First-principles data

- Ruddlesden-Popper Ba2ZrO4 in I4/mmm: DFT (r2SCAN) ε$_{∞}$ 4.15, lowest optical phonon frequency ω$_{opt}$(Γ) 82 cm-1, top of the phonon spectrum at Γ with the LO–TO correction applied 643 cm-1, mean infrared-active phonon frequency 123 cm-1